Computed values

With hybrid DFT (HSE06), we obtain for interstitial Tc in diamond cubic Si (space group Fd-3m) (charge 0, spin 1/2, about D2d symmetry, nucleus: Tc with 10 Si at 2.43 to 2.74 Å, part of the defect and with the most spin) (remark: transition-metal guests' couplings missed their lab check; sensitive to the k-mesh; the orbital term is left out, and may be large) a principal ⁹⁹Tc hyperfine value (smallest in size) of -123 MHz, a principal ⁹⁹Tc hyperfine value (middle in size) of -123 MHz, a principal ⁹⁹Tc hyperfine value (largest in size) of -313 MHz and a core-polarization part of the isotropic ⁹⁹Tc hyperfine coupling of -43.5 MHz.